## triclinic K2Ag2TiS4 (P1, no. 1)
r2SCAN results
formation energy: -1.0 eV/atom

## orthorhombic TlVF8 (Amm2, no. 38), [001] axis strained uniaxially by +1%
HSE06 results
remark: doubtful
hole mass (harmonic mean over directions): 0.838 m_e

## rhombohedral PbSiC3 (R3m, no. 160)
r²SCAN+rVV10 results
density: 7.206 g/cm³
mean distance to the nearest neighbour: 1.862 Å
lattice constant a: 2.894 Å
lattice constant c: 51.73 Å
mean distance from the Pb site to its first shell of neighbours: 2.591 Å

## Cr3NbZr2N6 (P3m1), on the lattice of Cr3NbTi2N6
TASK results
magnetic moment: 0.6 μB/atom